DFT results

- PtV2Se6 (C2/m), neutral Se vacancy (next to 3 V), 27-atom cell, from the pure elements: rVV10 defect formation energy 1.51 eV
- 4M-YSeF, Sb-for-Se substitution (site 4 of 4), 1 in 16: GGA-PBEsol (remark: doubtful) substitution energy 3.44 eV
- Cd5SSe4 (Immm), (100) surface plane, 7.9 Å film: GGA-PBEsol surface energy 0.54 J/m2
- Y2CF2 (P-3m1): MS1 calculated band gap 1.46 eV
- Y3RhPd2InSn2 (Amm2): r²SCAN volume 21.4 Å³/atom
- Pt2PdZn4 (I4/mmm), Li-for-Zn substitution, 1 in 16: HSE06 density of states within about 0.4 eV of the Fermi level 0.213 states/eV per atom
- WMoO6 (Pm), ultrathin sheet, 2 layers: r2SCAN+rVV10 (remark: doubtful) ionization energy 9.19 eV
- orthorhombic BaTiO3: LDA calculated widest gap near the Fermi level 2.037 eV, calculated gap between filled and empty levels 2.037 eV; vs experimental value: BaTiO3 (P4mm): band gap = 3.3 eV (n-type)
- BaY4In5 (P4/mmm): GGA-PBEsol volume 27.4 Å³/atom
- La2Cu3GaGe4 (P-4m2): r²SCAN lattice constant a 4.273 Å, lattice constant c 10.19 Å
- Co5Cu2 (R-3m), (11-20) surface plane, 6.2 Å film: BEEF-vdW net moment 1.24 μB/atom
- Ti3Pd3Si2Ge (P-6): PET-MAD-S 1.6 (machine-learned potential) bulk modulus 164 GPa
- Y6Au5Sn (Cmmm): r2SCAN+D3(BJ) energy of formation -0.91 eV/atom
- Ti5ZnAl4 (P4/mmm), neutral vacancy on the Zn sublattice, 40-atom cell: OFR2 density of states within about 0.4 eV of the Fermi level 0.905 states/eV per atom
- Ca2MgRh2 (P4/mbm), (100) surface plane, 13.9 Å film: GGA-PBEsol surface energy 1.18 J/m2
- Sb2Se3, ultrathin sheet: HISS calculated widest gap near the Fermi level 1.922 eV, calculated gap between filled and empty levels 1.922 eV